Formula; Space group; Case; Method; Remark; Result
ordered ZnSe0.75S0.25; R3m, No. 160; sulfur self-interstitial (S_{i}); r2SCAN with HSE06 band edges; -; emission linewidth at 300 K for electron capture by the +1 charge state 0.29 eV
ordered Hf0.5Zr0.5O2; Pc, No. 7; silicon-aluminum pair (SiHf–AlHf), ordered alloy structure; HSE06; "the host may rearrange around Al_Hf–Si_Hf(+2); shallow levels aren't counted"; most positive stable charge state 2 e
ZnInGaO4; R3m; Hf on Zn's site; HSE06; further charges may be stable; "ε(+2/+1) − Ev 2.92 eV; Ec − ε(+2/+1) 0.11 eV; ε(+1/0) − Ev 3.00 eV; Ec − ε(+1/0) 0.03 eV"
Ge (germanium); -; calcium hopping between interstitial positions, diamond-cubic, charge state +2; r2SCAN; -; 3D migration barrier 1.41 eV
MoSi2; Pnma; (001) surface, ending in Mo over Si; r2SCAN; -; displacement of surface molybdenum atoms away from the middle of the slab -0.11 Å
(10-11)-oriented BaFe4O7 surface; P63/m, No. 176; top layer O, then O and Fe, from the bulk band edges; r2SCAN+U; -; IP 5.41 eV
(110)-oriented Cu13Ge3MoS16 surface; P-43n, No. 218; top layer a half-occupied layer of Cu3GeS4, then Cu3GeS4 and Cu4MoS4; r2SCAN; -; workfunction 5.38 eV
Mg6Se5S; C2/m; N on Se's site, site 4g at 0 0.33 0, in the growth that favours it most; r2SCAN with HSE06 band edges; -; energy of defect formation with the Fermi level at the gap centre 1.17 eV
corundum-type Mg4Nb2O9; -; oxygen vacancy defect (VO), Wyckoff 6f, x = 0.29, y = 0, z = 0.25, most favourable chemical potentials for this defect; r2SCAN with HSE06 band edges; further charges may be stable; energy of defect formation with the Fermi level at the gap centre 0.50 eV
CH5B9Br5Cs; P4/nmm, No. 129; -; r2SCAN+rVV10; -; "vertical distance between the top and bottom atoms of a layer 13.28 Å; monolayer strain on release from the crystal -0.7 %; bulk interlayer spacing 10.39 Å; closest atomic contact between neighboring layers 2.55 Å"
4H-carborundum; P63mc, No. 186; carbon vacancy defect (VC), 2a (0, 0, 0.19); r2SCAN with HSE06 band edges; -; "number of unpaired electrons per defect of charge +2 0.00; number of unpaired electrons per defect of charge +1 1; number of unpaired electrons per defect of charge 0 0.00; number of unpaired electrons per defect of charge -1 1; number of unpaired electrons per defect of charge -2 0.00"
pucherite (bismuth orthovanadate); -; nitrogen dopant on an oxygen site (N_{O}), 8d site (0.15, 0.31, 0.04), growth conditions most favorable to the defect; r2SCAN with HSE06 band edges; -; energy of defect formation with the Fermi level at the gap centre 2.76 eV